DFT results

At the GW (G0W0@PBE) level, antifluorite sodium monosulfide (+0.5% biaxial strain in the (001) plane) shows a calculated smallest direct gap of 4.132 eV.